First-principles data

We ran r2SCAN meta-GGA on Ge₇C₃ (Imm2) and found that its a is 3.519 Å, its unit-cell parameter b is 3.548 Å, its lattice parameter c is 25.34 Å, its ρ is 5.716 g/cm^3 and its mean nearest-neighbour distance is 2.119 Å. When SnSi₅ (P3m1) (biaxially strained by +1.5% in the (0001) plane) is calculated with r2SCAN meta-GGA, the a is 4.036 Å, the lattice parameter c is 9.722 Å, the ρ is 3.138 g/cm^3, the mean nearest-neighbour distance is 2.395 Å, the d_min(Si–first shell) is 2.343 Å and the maximum first-shell Si–neighbour separation r_max is 2.600 Å.